{"compound": "NiPd5", "space_group": "P-62m", "method": "DFT-PBEsol", "lowest optical phonon at the zone centre (negative if imaginary) [cm⁻¹]": 90.30}